| compound | system | functional | remark | electron binding energy of occupied level 1, numbered downward from the highest with degenerate levels taken together [eV] | electron binding energy of occupied level 2, numbered downward from the highest with degenerate levels taken together [eV] | electron binding energy of occupied level 3, numbered downward from the highest with degenerate levels taken together [eV] | electron binding energy of occupied level 4, numbered downward from the highest with degenerate levels taken together [eV] | electron binding energy of occupied level 5, numbered downward from the highest with degenerate levels taken together [eV] | electron binding energy of occupied level 6, numbered downward from the highest with degenerate levels taken together [eV] |
|---|---|---|---|---|---|---|---|---|---|
| gaseous Ru(allyl)I(CO)2 | name: (allyl)dicarbonyliodoruthenium | G0W0@ωB97X-D3(BJ)//ωB97X-D3(BJ) | not checked against measurements | 8.0 | 8.5 | 9.2 | 10.1 | 10.5 | 10.7 |